First-principles data

CaMgNbN$_3$ [No. 5] / DFT-PBEsol / mean electronic relative permittivity 6.866 / long-wavelength refractive index (mean over directions) 2.620
Ca$_2$ZnNAs [No. 11] / N12 (remark: doubtful) / mean electronic relative permittivity 10.48 / long-wavelength refractive index (mean over directions) 3.237